Computed values

| Crystal | Space group | System | Theory | Calculated E$_{g}$ (direct) [eV] |
|---|---|---|---|---|
| GeSi5C6 | C222 | on the lattice of SnSi5C6 | HSE06 | 2.373 |